DFT results

Crystal & Symmetry & Case & Functional & Remark & Result \\
\hline
Pd2Au8InSn & P-1 & - & SevenNet-l3i5 (machine-learned potential) & - & mean atomic volume 18 Å^3/atom \\
AuBaInPt & R3m & - & GGA-PBEsol & - & ΘD (elastic) 172.3 K \\
Ba2RuSnO6 & P4/mmm & - & HSE & doubtful & ΘD (elastic) 490.4 K \\
AlScIn2N4 & Cm & - & r²SCAN & - & theoretical minimum vertical band gap 2.379 eV \\
Mo2V5 & I4/mmm & at 2.5 GPa & PET-OMAD-S (machine-learned potential) & - & frequency of the lowest Γ-point optical mode (negative values denote imaginary frequencies) 53.99 1/cm \\
Bi3SbY4 & Cmmm & - & HSE & - & bulk modulus B 60 GPa \\
Br6NaRb2Tl & R-3 & on the lattice of NaRb2TlCl6 & r²SCAN & - & one-third of the trace of the high-frequency dielectric tensor 3.645; polarization-averaged long-wavelength refractive index 1.909 \\
Co2GaSc3 & P4/mmm & -2.4% uniaxial strain along [001] & HSE & - & DOS within ~0.2 eV of EF 0.338 states/eV per atom; spin polarization ratio near the Fermi energy 30.34 %; maximum local spin moment 1.666 Bohr magnetons; longitudinal stress in uniaxial tension (+) or compression (−) -3.308 GPa \\
BaCl4I4Sr3 & I4mm & on the lattice of BaSr3Cl4Br4 & r²SCAN & - & static dielectric constant κ 7 \\
MnGaSi & I4/mmm & - & r²SCAN & - & cell length a 2.941 Å; c 18.32 Å; density ρ 6.403 g/cm³; average distance from each atom to its closest neighbor 2.398 Å; d_min(Si–first shell) 2.335 Å; longest Si bond length in the first coordination shell 2.941 Å \\
PtRhTaZn & I-4m2 & - & r²SCAN & doubtful & ħω_p (directional average) 2.684 eV; basal-plane Drude plasma energy ħω_p 2.179 eV; ρ0λ averaged over transport directions 33.94 10⁻¹⁶ Ω m²; (ρλ)_ab 48.25 10⁻¹⁶ Ω m² \\
Au2MgMo & P4/mmm & - & r²SCAN & - & Fermi-surface average of vF 5.716 10⁵ m/s \\